Computed values

a-Al₂O₃-TiO₂-GeO₂ (37 mol% Al₂O₃ and 17.8 mol% GeO₂, balance TiO₂)
functional: r²SCAN with HSE06's shift
remark: a learned potential made the glass
theoretical Tauc optical gap: 4.14 eV
refractive index (633 nm): 1.920

amorphous Si oxynitride with 7% N
functional: r²SCAN with HSE06's shift
remark: a learned potential made the glass
theoretical Tauc optical gap: 6.98 eV
refractive index (633 nm): 1.504

a-ZrO₂-SiO₂-Y₂O₃ (39.6 mol% SiO₂ and 7 mol% Y₂O₃, balance ZrO₂)
functional: r²SCAN with HSE06's shift
remark: a learned potential made the glass
theoretical Tauc optical gap: 5.39 eV
refractive index (633 nm): 1.917

a-SiO₂-SrO-B₂O₃ (25.3 mol% SrO and 5.3 mol% B₂O₃, balance SiO₂)
functional: r²SCAN with HSE06's shift
remark: a learned potential made the glass
theoretical Tauc optical gap: 6.59 eV
refractive index (633 nm): 1.558

a-Ti₀.₄₂Te₀.₅₈O₂
functional: r²SCAN with HSE06's shift
remark: a learned potential made the glass
theoretical Tauc optical gap: 3.57 eV
refractive index (633 nm): 2.255

amorphous Ta₂O₅/Lu₂O₃-doped ZrO₂ (12.2 mol% Ta₂O₅ and 4.1 mol% Lu₂O₃)
functional: r²SCAN with HSE06's shift
remark: a learned potential made the glass
theoretical Tauc optical gap: 5.00 eV
refractive index (633 nm): 2.154

amorphous Nb63Si24La13 oxide
functional: r²SCAN with HSE06's shift
remark: a learned potential made the glass
theoretical Tauc optical gap: 4.28 eV
refractive index (633 nm): 1.967

a-Al₂O₃-SiO₂-HfO₂-ZrO₂ (30.7 mol% Al₂O₃, 27.5 mol% HfO₂ and 10.5 mol% ZrO₂, balance SiO₂)
functional: r²SCAN with HSE06's shift
remark: a learned potential made the glass
theoretical Tauc optical gap: 5.67 eV
refractive index (633 nm): 1.780

a-Si₀.₇₁Al₀.₂₉OxNy (N/(N+O) = 0.71)
functional: r²SCAN with HSE06's shift
remark: a learned potential made the glass
theoretical Tauc optical gap: 4.73 eV
refractive index (633 nm): 1.914

a-Se₃₃Ge₃₁Si₂₈Te₈
functional: r²SCAN with HSE06's shift
remark: a learned potential made the glass; this method failed a lab check: Tauc gap, between like materials
theoretical Tauc optical gap: 0.956 eV

a-Ge₄₅Se₃₃Sb₂₂
functional: r²SCAN with HSE06's shift
remark: a learned potential made the glass; this method failed a lab check: Tauc gap, between like materials
theoretical Tauc optical gap: 0.459 eV

a-In₂O₃-ZnO-SnO₂-WO₃ (30.9 mol% ZnO, 17.4 mol% SnO₂ and 17.4 mol% WO₃, balance In₂O₃)
functional: r²SCAN with HSE06's shift
remark: a learned potential made the glass
theoretical Tauc optical gap: 2.98 eV
refractive index (633 nm): 2.098

a-Te₇₅Ge₁₄Sb₁₁
functional: r²SCAN with HSE06's shift
remark: a learned potential made the glass; this method failed a lab check: Tauc gap, between like materials
theoretical Tauc optical gap: 0.559 eV

a-SiO₂-GeO₂-Li₂O (30.1 mol% GeO₂ and 7.5 mol% Li₂O, balance SiO₂)
functional: r²SCAN with HSE06's shift
remark: a learned potential made the glass
theoretical Tauc optical gap: 5.06 eV
refractive index (633 nm): 1.552

a-Lu₂O₃-ZrO₂-Ta₂O₅ (33.1 mol% Lu₂O₃ and 4.8 mol% Ta₂O₅, balance ZrO₂)
functional: r²SCAN with HSE06's shift
remark: a learned potential made the glass
theoretical Tauc optical gap: 5.24 eV
refractive index (633 nm): 2.068

a-SiO₂-BaO (27 mol% BaO, balance SiO₂)
functional: r²SCAN with HSE06's shift
remark: a learned potential made the glass
theoretical Tauc optical gap: 6.29 eV
refractive index (633 nm): 1.588

a-Y₀.₈₃Si₀.₁₇OxNy (N/(N+O) = 0.43)
functional: r²SCAN with HSE06's shift
remark: a learned potential made the glass
theoretical Tauc optical gap: 3.41 eV
refractive index (633 nm): 2.210

a-SiO₂-B₂O₃-Na₂O-TiO₂ (18.3 mol% TiO₂, 12.8 mol% B₂O₃ and 9.1 mol% Na₂O, balance SiO₂)
functional: r²SCAN with HSE06's shift
remark: a learned potential made the glass
theoretical Tauc optical gap: 4.69 eV
refractive index (633 nm): 1.604

a-Hf₀.₇₈Y₀.₂₂OxNy (N/(N+O) = 0.33)
functional: r²SCAN with HSE06's shift
remark: a learned potential made the glass
theoretical Tauc optical gap: 3.57 eV
refractive index (633 nm): 2.314

a-Ge₄₀Te₃₅S₂₅
functional: r²SCAN with HSE06's shift
remark: a learned potential made the glass; this method failed a lab check: Tauc gap, between like materials
theoretical Tauc optical gap: 0.533 eV

amorphous Ge26Se43Te31
functional: r²SCAN with HSE06's shift
remark: a learned potential made the glass; this method failed a lab check: Tauc gap, between like materials
theoretical Tauc optical gap: 1.15 eV

a-HfO₂-SiO₂-Al₂O₃-ZrO₂ (30 mol% SiO₂, 17.8 mol% ZrO₂ and 11.1 mol% Al₂O₃, balance HfO₂)
functional: r²SCAN with HSE06's shift
remark: a learned potential made the glass
theoretical Tauc optical gap: 5.51 eV
refractive index (633 nm): 1.879

amorphous Hf61Y33Si6 oxide
functional: r²SCAN with HSE06's shift
remark: a learned potential made the glass
theoretical Tauc optical gap: 5.50 eV
refractive index (633 nm): 2.026

amorphous Si52Ca48 oxynitride with 33% N
functional: r²SCAN with HSE06's shift
remark: a learned potential made the glass
theoretical Tauc optical gap: 5.00 eV
refractive index (633 nm): 1.782